Computed values

NiAl<sub>4</sub> (R-3m, No. 166) by EAM (force field) => lowest optical phonon at the zone centre (negative if imaginary) 73.49 cm⁻¹